Computed values

formula & space group & theory & remark & maximum zone-center phonon frequency (no LO-TO splitting) [1/cm] \\
\hline
HfLi₂Cl₆ & P3̄1m & r²SCAN+D3(BJ) & without LO-TO splitting & 333 \\
In₅PAs₄ & I4̄m2 & r²SCAN & without LO-TO splitting & 306 \\